DFT results

1. monoclinic HfO₂ in P2₁/c, Y-H pair (Y_Hf–Hᵢ), charge 0, C1 symmetry, local vibrational mode: the 2nd highest of 2, a bend or wag of H across its bond to O: r²SCAN harmonic wavenumber shift Δν for ¹⁸O-for-¹⁶O substitution at one oxygen atom 0.98 Å from the defect's hydrogen -3.3 cm^-1
2. ZnGaInO₄ in P2/m, H-O pair (Hᵢ–Oᵢ), Ga and Zn ordered in rows, charge -1, C1 but nearly Cs symmetry, local vibrational mode: the 2nd highest of 4 found about its light atoms, a bend or wag of H across its bond to O: r²SCAN (remark: the defect has a further local mode, which wasn't calculated) harmonic ¹⁶O → ¹⁸O isotope shift for the defect O atom -5.9 cm^-1, change in harmonic vibrational wavenumber when one ¹⁶O located 2.36 Å from the defect's oxygen is replaced by ¹⁸O -1.5 cm^-1
3. bixbyite In2O3 in Ia-3, interstitial H, charge +1, C1 symmetry, local vibrational mode: the 2nd highest of 4, a bend or wag of H across its bond to O: r²SCAN H→D isotope shift of the defect's harmonic vibrational frequency -286.6 cm^-1, H/D wavenumber ratio in the harmonic approximation on deuteration of the defect 1.382
4. α-quartz SiO₂ in P3₂21, F-vacancy pair (F_O–Vac_Si), charge -1, C1 symmetry, local vibrational mode: the 2nd highest of 2, mainly a stretch of Si-F, in a phonon gap: r²SCAN (remark: its lab check passed, but had no case like this) Δω_harm (²⁸Si→³⁰Si, one Si at 1.57 Å from defect F) -13.0 cm^-1
5. diamond cubic Si in Fd-3m, Al on Si's site next to interstitial C, charge 0, C2v symmetry, local vibrational mode: the 2nd highest of 3, shared by the defect's C and Al: r²SCAN change in harmonic wavenumber when the defect's carbon-12 atom is replaced by carbon-13 -21.2 cm^-1
6. C in Fd3̄m, As-C pair (As_C–Cᵢ), charge 0, Cs symmetry, local vibrational mode: the 2nd highest of 4 found about its light atoms, mostly of atoms other than the defect's C: r²SCAN (remark: the defect's name may not fit its relaxed structure; the defect has a further local mode, which wasn't calculated) change in harmonic wavenumber when the defect's carbon-12 atom is replaced by carbon-13 -5.2 cm^-1, harmonic isotope shift ν(¹³C) − ν(¹²C) for one C neighbor 1.33 Å from the defect's C -33.3 cm^-1
7. hexagonal GaN, Li-Li pair (Li_Ga–Liᵢ), charge -1, Cs symmetry, local vibrational mode: the 3rd highest of 9 found about its light atoms, mostly of atoms other than the defect's Li and Li, in a phonon gap: r²SCAN (remark: its lab check passed, but had no case like this; further local modes may be missing) isotope shift of the harmonic wavenumber (⁶Li in place of ⁷Li at both of the defect's Li) 1.5 cm-1
8. 4H-SiC in P6₃mc, B-F pair (B_C–Fᵢ), 4H polytype, charge 0, Cs symmetry, local vibrational mode: the 2nd highest of 2, in a phonon gap: r²SCAN (remark: its lab check passed, but had no case like this) change in harmonic wavenumber when the defect's boron-11 atom is replaced by boron-10 8.3 cm^-1, isotope shift of the harmonic wavenumber (¹³C in place of ¹²C at a nearby C) -7.7 cm-1
9. 2H-WSe2 in P63/mmc, vacancy of W next to interstitial H, 2H polytype, at the measured lattice, charge -1, C2v symmetry, local vibrational mode: the highest of 3, an asymmetric W-H-W stretch: r²SCAN (remark: the ground state's spin is unsure; may depend on the cell's size and k-points; rough, as the stretch pulls hard on its neighbours) H→D isotope shift of the defect's harmonic vibrational frequency -373.9 cm^-1, H/D wavenumber ratio in the harmonic approximation on deuteration of the defect 1.411
10. wurtzite ZnO, Mg-H pair (Mg_Zn–Hᵢ), charge +1, Cs symmetry, local vibrational mode: the 6th highest of 7 found about its light atoms, in a phonon gap: r²SCAN (remark: its lab check passed, but had no case like this) harmonic isotopic frequency shift on replacing ²⁴Mg with ²⁶Mg at the defect's Mg site -4.6 cm^-1
11. ordered Hf₀.₅Zr₀.₅O₂ in Pc, interstitial N atom, polar orthorhombic phase, Hf and Zr in alternate (001) planes, charge 0, at a 3-fold site of O, C1 symmetry, local vibrational mode: the only one, mainly a stretch of O-N: r²SCAN (remark: its lab check passed, but had no case like this) isotopic shift in harmonic frequency on replacing the defect's ¹⁴N with ¹⁵N -21.7 cm^-1, harmonic wavenumber shift Δν for ¹⁸O-for-¹⁶O substitution at one oxygen atom 1.35 Å from the defect's nitrogen -26.5 cm^-1
12. anatase TiO₂ in I4₁/amd, H-H pair (Hᵢ–Hᵢ), charge +2, C2h symmetry, local vibrational mode: the highest of 4, shared by the defect's H and H: r²SCAN harmonic isotopic wavenumber shift for H → D substitution at both H sites of the defect -974.8 cm^-1, harmonic isotopic frequency ratio ω_H/ωD (D substituted at both H sites of the defect) 1.375, harmonic wavenumber shift Δν for ¹⁸O-for-¹⁶O substitution at one oxygen atom 0.98 Å from the defect's hydrogen -11.9 cm^-1
13. corundum (Al₂O₃), Ca-H pair (Ca_Al–Hᵢ), charge +1, C1 symmetry, local vibrational mode: the 3rd highest of 3, a bend or wag of H across its bond to O: r²SCAN harmonic wavenumber shift Δν for ¹⁸O-for-¹⁶O substitution at one oxygen atom 0.99 Å from the defect's hydrogen -4.5 cm^-1
14. α-Ge, N-H pair (N_Ge–Hᵢ), at the measured lattice, charge 0, C3v symmetry, local vibrational mode: the 4th highest of 4, 2-fold degenerate: r²SCAN H→D isotope shift of the defect's harmonic vibrational frequency -5.5 cm^-1, H/D wavenumber ratio in the harmonic approximation on deuteration of the defect 1.014, isotopic shift in harmonic frequency on replacing the defect's ¹⁴N with ¹⁵N -11.5 cm^-1
15. zinc-blende CdTe in F4̄3m, As-H pair (As_Te–Hᵢ), charge 0, C3v symmetry, local vibrational mode: the 3rd highest of 3, mostly of atoms other than the defect's H, 2-fold degenerate: r²SCAN H→D isotope shift of the defect's harmonic vibrational frequency -2.8 cm^-1, H/D wavenumber ratio in the harmonic approximation on deuteration of the defect 1.014
16. 2H-MoS₂ in P6₃/mmc, O-Ta pair (O_S–Ta_Mo), 2H polytype, at the measured lattice, charge -1, Cs symmetry, local vibrational mode: the highest of 3: r²SCAN harmonic ¹⁶O → ¹⁸O isotope shift for the defect O atom -26.5 cm^-1
17. monoclinic ZrO₂, C-Ti pair (C_O–Ti_Zr), charge -2, at a 4-fold site of O, C1 symmetry, local vibrational mode: the only one, mainly a stretch of Ti-C: r²SCAN (remark: its lab check passed, but had no case like this; the structure may be metastable in r2SCAN) change in harmonic wavenumber when the defect's carbon-12 atom is replaced by carbon-13 -26.4 cm^-1, isotope shift of the harmonic wavenumber (⁴⁶Ti in place of ⁴⁸Ti at a Ti 1.89 Å from the defect's C) 1.0 cm-1
18. β-Si₃N₄ in P6₃/m, C-vacancy pair (C_Si–Vac_N), charge +3, Cs symmetry, local vibrational mode: the 2nd highest of 2: r²SCAN change in harmonic wavenumber when the defect's carbon-12 atom is replaced by carbon-13 -28.3 cm^-1
19. zinc-blende GaAs, N-H pair (N_As–Hᵢ), charge +1, C3v symmetry, local vibrational mode: the 4th highest of 4: r²SCAN H→D isotope shift of the defect's harmonic vibrational frequency -10.7 cm^-1, H/D wavenumber ratio in the harmonic approximation on deuteration of the defect 1.027, isotopic shift in harmonic frequency on replacing the defect's ¹⁴N with ¹⁵N -10.9 cm^-1
20. β-Ga₂O₃ in C2/m, C-H pair (C_O–Hᵢ), charge -1, at a 3-fold site of O, Cs symmetry, local vibrational mode: the 3rd highest of 4, a bend or wag of H across its bond to C: r²SCAN change in harmonic wavenumber when the defect's carbon-12 atom is replaced by carbon-13 -3.4 cm^-1
21. zinc-blende Si₀.₅Ge₀.₅, Sn-H pair (Sn_Ge–Hᵢ), an ordered alloy, charge -1, C3v symmetry, local vibrational mode: the 2nd highest of 4, a bend or wag of H across its bond to Si, 2-fold degenerate: r²SCAN (remark: the cell may be too small) H→D isotope shift of the defect's harmonic vibrational frequency -224.9 cm^-1, H/D wavenumber ratio in the harmonic approximation on deuteration of the defect 1.396
22. hexagonal La₂O₃ in P3̄m1, Zr-O pair (Zr_La–Oᵢ), charge -1, C3 but nearly C3v symmetry, local vibrational mode: the highest of 2, an asymmetric Zr-O-O stretch: r²SCAN (remark: its lab check passed, but had no case like this) harmonic ¹⁶O → ¹⁸O isotope shift for the defect O atom -27.4 cm^-1, change in harmonic vibrational wavenumber when one ¹⁶O located 2.43 Å from the defect's oxygen is replaced by ¹⁸O -4.6 cm^-1